Simulation summary

When the gas-phase ion-pair dissociation e⁻ + RuClBr3 → RuBr3⁺ + Cl⁻ + e⁻ is calculated with r2SCAN-D4//ωB97X-D3(BJ) (remark: not checked against measurements; a ground state's spin is unsure), the thermodynamic threshold (T = 0 K) is 7.98 eV. We ran r2SCAN meta-GGA on vanadium (V, which isn't a vacancy) on Hf's site in monoclinic HfO2 (space group P21/c) (net spin 0 μB at charge +1 and 1 μB at charge 0) (remark: this method missed its lab check) and found that its (+/0) charge transition level above the VBM is 1.33 eV and its donor ionization energy (+/0) is 3.26 eV. When Ni on In's site in bixbyite In2O3 (space group Ia-3) (on the In site with 6 O neighbours at a mean 2.18 Å, net spin 1 μB at charge 0 and 2 μB at charge -1) is calculated with r2SCAN meta-GGA (remark: the host also self-traps holes; such energies were too low in their lab check), the vertical transition energy for radiative hole capture, initial charge state -1 is 0.47 eV. We ran r2SCAN+rVV10 on a wurtzite Al0.67Sc0.33N(0001) capacitor with short-circuited Al(111) electrodes (8 cation planes thick, ordered alloy with zigzag chains of the rarer cation, fcc Al strained to fit the film, abrupt single-domain model, with 1/3 F added for each outermost cation at its top interface, polarized toward the top interface, at the interface that the polarization points away from) (remark: not checked against measurements; an electrode reconstructed) and found that its interfacial separation (outermost film cations to first electrode plane) is 2.58 angstrom, its buckling Δz of the first electrode plane is 0.86 angstrom, its net Bader charge on the half of the electrode adjacent to the interface is 5.54 e/nm², its avg. Bader charge, outermost film N is -2.29 e and its maximum height of the film's N atoms above its outermost cation plane is 0.56 angstrom. When the reaction Ti(N(CH3)2)(Cp)* → Ti(N(CH3)2)* + (Cp)* on Si-terminated C49-TiSi2(021) (axes a < c < b) is calculated with optB88-vdW//rev-vdW-DF2 (remark: this method puts whole depositions too far uphill), the reaction energy with each species adsorbed separately is 0.85 eV. When hydrogen at an interstitial site in cubic ZnSe (most stable configuration of each charge state) is calculated with r2SCAN meta-GGA (remark: not checked against measurements), the ΔV_rel (q = +1, EF = EV) is 15.3 Å³, the defect relaxation volume in charge state +1 at EF = E_CBM is 25.8 Å³, the linear strain dependence of the formation energy under in-plane biaxial tension on (001), defect charge +1, Fermi level pinned at the valence band edge is -52 meV/%, the rate of change of the formation energy with uniaxial-stress tensile strain along [110], q = +1, Fermi energy at the valence band edge, lowest value over orientations is -34 meV/% and the max ∂E_form/∂ε for [110] uniaxial stress, tension positive, maximum taken over orientations, charge state q = +1, εF = VBM is -19 meV/%. When an O atom (of a hydroxyl; neighbours Zn at 1.96 Å (which has 4 O), In at 2.17 Å (6 O); H at 0.983 Å; 0.98 Å from the defect) at interstitial H (charge +1; as a hydroxyl; nearest metals Zn at 2.3 Å, Ga at 2.4 Å, In at 2.5 Å, In at 2.8 Å and Zn at 3.0 Å) in amorphous InGaZnO4 (cooled at 3 K/ps) is calculated with r2SCAN with half a core hole (remark: such values missed their lab check; a learned potential made the glass; includes a lasting rearrangement of the glass), the O K-edge NEXAFS onset shift referenced to the same atom without the defect is 1.46 eV and the ΔE_centroid (O K-edge XAS, relative to the same atom without the defect) is 1.05 eV. We ran transition-state theory on optB88-vdW//r2SCAN+rVV10 on the reaction [C7H5O2]* + Ru(tmm)(CO)3 → [C7H5O2]Ru(tmm)(CO)2* + CO (Ru(tmm)(CO)3 = tricarbonyl(trimethylenemethane)ruthenium) at a full inhibitor layer of benzoic acid (bound by PhCOOH + OH* → C7H5O2* + H2O; 0.7 per nm²) on methyl-functionalized amorphous SiO2 (model of SiOCH) with 2.8 Si-CH3/nm² and 1.4 OH/nm² (surface cell area 1.45 nm², p = 10 Pa) (remark: not checked against measurements; an unconfirmed saddle; one patch of a glass that a learned potential made; the slab may have a lower form; with estimated vibrations) and found that its log10(k/s⁻¹) from the adsorbed state at 250 °C is -4.4. We ran r2SCAN meta-GGA on the antipolar Pbca polymorph of HfO2 co-substituted with lanthanum (6.25% of metal sites) and yttrium (6.25% of metal sites) and compensated by oxygen vacancies (3.12% of oxygen sites) (zero external stress, random alloy modelled by one Hf28La2Y2O62 SQS) (remark: not checked against measurements) and found that its relative energy with respect to the ferroelectric Pca2_1 phase is -4.2 meV per formula unit. We ran r2SCAN-D4//ωB97X-D3(BJ) on the gas-phase dissociative electron attachment e⁻ + SiF2(NMe2) → SiF2⁻ + NMe2 (remark: not checked against measurements) and found that its thermodynamic threshold (T = 0 K) is 1.67 eV. When the non-dissociated screw dislocation in AlSb (space group F-43m) (dislocation with b = 1/2⟨110⟩ lying along ⟨110⟩, lowest-lying core structure located, periodic dipole model, 21 Å between cores) is calculated with HSE06 on r2SCAN geometries (remark: this method missed its lab check), the highest occupied electronic state referenced to the bulk valence band edge (bulk Eg = 1.79 eV) is 0.17 eV and the energy of the lowest empty state with respect to the top of the bulk valence band, at a bulk energy gap of 1.79 eV is 1.51 eV. We ran LAK on r2SCAN geometries on an O atom (bonded to 3 In and 1 Ga; to 2 In and 1 Zn without the defect; 3.95 Å from the defect) at interstitial H (charge -1; as a hydroxyl; nearest metals In at 2.6 Å, In at 2.7 Å, In at 3.0 Å, In at 3.0 Å and In at 3.1 Å) in amorphous oxide with a metal composition of In:Ga:Zn = 3:1:2 (remark: such values missed their lab check; a learned potential made the glass; the structure isn't a minimum in HSE06; it may ionize in a larger cell; metals trap two of the electrons, and in HSE06 such forms are almost never as stable as charge +1; includes a lasting rearrangement of the glass) and found that its C_Q (e²qQ/h) of ¹⁷O is -2.86 MHz. We ran harmonic transition-state theory on optB88-vdW//rev-vdW-DF2 on CH3CHNHCH3* dissociation to CH3CNHCH3* + H* at the (0001) surface of ruthenium (remark: the same calculation in rev-vdW-DF2 missed its lab check on barriers) and found that its log10 of the forward rate constant in s⁻¹ at 200 °C is 10.4, its log10 of the forward rate constant in s⁻¹ at 300 °C is 10.9, its log10 of the forward rate constant in s⁻¹ at 400 °C is 11.2 and its log10 of the backward rate constant in site⁻¹ s⁻¹ at 300 °C and unit coverages is 7.7. When N2H4 adsorbed on the (111) face of rhodium with an existing adlayer of 1.9 acac/nm² (1.57 nm² cell, acac: acetylacetonate) is calculated with r2SCAN+rVV10//rev-vdW-DF2 (remark: the same calculation in rev-vdW-DF2 missed its lab check on clean surfaces; the slab's lower magnetic state isn't used; the clean surface's cell may differ in width), the ΔE_ads relative to the clean surface (positive = weaker adsorption) is -0.56 eV. When an ordered monolayer of the phosphonic acid C12H27O3P (R-PO(OH)2 → RPO3* + H2, R = dodecyl) on bare Ta(110) is calculated with BEEF-vdW on rev-vdW-DF2 geometries (remark: this kind of calculation missed its lab check), the coverage Γ of lowest E per molecule (tested at 3.72, 4.35 and 5.21) is 3.72 molecules/nm². We ran RPBE//rev-vdW-DF2 on CH3N(CH3)CH2CHCH2 on the Ni/Si-terminated (111) surface of NiSi (remark: the same calculation in rev-vdW-DF2 missed its lab check) and found that its energy of adsorption (negative = exothermic) is -0.87 eV and its reaction energy to form it from the gases CH4, NH3 and H2 is 5.29 eV. We ran r2SCAN+rVV10 on HCOOH/H(1 ML, fcc)/Co(0001) (non-dissociative adsorption, θ = 1.19 nm⁻²) (remark: at best metastable, as a reacted form is lower in r2SCAN+rVV10) and found that its substrate deformation energy E_def,sub is 0.01 eV, its distortion energy of the adsorbate, E_dist,ads is 0.00 eV, its interaction energy (E_int) of the distorted fragments, adsorbate and surface is -0.29 eV, its adsorption energy contribution from nonlocal vdW correlation is -0.16 eV, its change in zero-point vibrational energy on adsorption is 0.01 eV and its top harmonic vibrational wavenumber of the adsorbate is 3575 cm⁻¹. When near-interfacial V_O in model 2 of an amorphous SiO2/InGaZnO4 bilayer, both layers amorphous (1.2 Å into the amorphous InGaZnO4 from interface 1, total charge 0, reaction: the O vacancy + H2 → 2 H on its cations) is calculated with r2SCAN + transition-state theory with a kT/h prefactor (remark: one path at one site in one model; the products have a lower arrangement; not checked against measurements), the log10 k_−1 (k_−1 in s⁻¹, reverse step, ZPE-corrected) at 125 °C is 3.6 and the log10 k_−1 (k_−1 in s⁻¹, reverse step, ZPE-corrected) at 400 °C is 7.7. We ran rev-vdW-DF2 on atomic F adsorbed on Mo(110) precovered with 6.2 I per nm² (1.12 nm² cell) (remark: this method missed its lab check on clean surfaces) and found that its energy of adsorption (negative = exothermic) is -4.89 eV and its ΔE_ads relative to the clean surface (positive = weaker adsorption) is 0.29 eV. When the silicon adatom on the mixed hafnium–silicon termination of FeB-type HfSi(001) (bulk-truncated surface, most stable termination) is calculated with r2SCAN meta-GGA (remark: not checked against measurements; this ideal face wouldn't be stable in equilibrium), the E_form^eff (T = 300 °C, vs. bulk crystal at exact stoichiometry) is -0.41 eV. When an O atom (bonded to 1 In and 2 Zn; 3.16 Å from the defect) at an O vacancy holding one H (charge -1; as H on metal; the missing O was bonded to 1 In, 1 Ga and 1 Zn; nearest metals Ga at 1.6 Å, In at 2.2 Å, Zn at 2.9 Å, In at 3.3 Å and In at 3.5 Å) in amorphous oxide with a metal composition of In:Ga:Zn = 5:1:6 is calculated with r2SCAN meta-GGA (remark: not checked against measurements; a learned potential made the glass; it may ionize in a larger cell; metals trap two of the electrons, and in HSE06 such forms are almost never as stable as charge +1; without the cell's charged background, about 0.2 eV higher per unit of positive charge; with the core hole its sign may differ), the O 1s BE shift (initial state only) vs. mean O BE of the defect-free film is -0.55 eV and the initial-state O 1s core-level binding energy shift relative to the same atom in the defect-free structure is -0.24 eV. We ran rev-vdW-DF2//r2SCAN+rVV10 on the reaction O-H* + SiMe3(NMe2) → O-SiMe3* + HNMe2 (first ligand exchange) on monoclinic ZrO2(001) ALD starting surface with 7.5 bridging hydroxyls (OH) per nm² (lateral cell area of 1.07 nm²) (remark: r2SCAN+rVV10 missed its lab check on barriers) and found that its activation barrier relative to the adsorbed state is 0.72 eV, its transition state energy with respect to the isolated reactants is -0.13 eV, its reverse reaction barrier relative to the adsorbed product state is 1.18 eV and its energetic span δE, max(Ej − Ei) with state j after state i, desorption included is 0.72 eV. When substitutional Ni on one Si site 6.1 Å below the Si-terminated CoSi2(111) surface is calculated with rev-vdW-DF2 (remark: this method missed its lab check on pure metals; the thin clean slab is slightly more stable with its upper planes slid), the E_f(Ni_Si) referenced to solid Si and FM bulk Ni is 0.66 eV. When an In atom (bonded to 6 O; 3.58 Å from the defect) at an O vacancy (charge 0; the missing O was bonded to 2 In, 1 Ga and 1 Zn; nearest metals Ga at 1.8 Å, In at 2.1 Å, In at 2.1 Å, Zn at 2.5 Å and Ga at 3.5 Å) in amorphous In-Ga-Zn oxide (In:Ga:Zn = 5:1:3) is calculated with r2SCAN meta-GGA (remark: such values missed their lab check, which had only other elements; a learned potential made the glass; the sign means little, as η is near 1), the QCC C_Q for In-115 is -73 MHz and the EFG tensor asymmetry is 0.91.